DFT results

## amorphous HfO2 with 6.7 F per nm², C atom (bonded to 3 H and In; C-In 2.19 Å) of intact adsorbed InMe3, coverage 0.84 per nm²
PBEsol ΔSCF on r2SCAN+rVV10 geometries results
remark: not checked against measurements; one small patch, and a learned potential made the glass; the surface is metastable, as it has a lower form
chemical shift ΔEb of the C 1s core level relative to C with 3 H and one In as bonded neighbours in an isolated In(CH3)3 molecule: -0.26 eV